Calculated properties

Formula, Space group, Theory, Result, experiment
Ge2IF3, C2221, r²SCAN, r2SCAN band gap without spin-orbit coupling 3.27 eV, -
SnCsSbI6, P312, r2SCAN+rVV10, minimum Sb–I interatomic distance 3.04 Å; minimum Sn–I interatomic distance 3.17 Å; minimum Cs–I interatomic distance 3.74 Å, -
MnNiBi2O6, P21/c, r2SCAN+U, μ_0M 0.50 T, MnNiBi2O6 (C2): saturation moment per atom = 0.4 μB (bulk)
NiPbNa2F6, C2/m, r2SCAN+U, net magnetization 0.0 μ_B/atom, -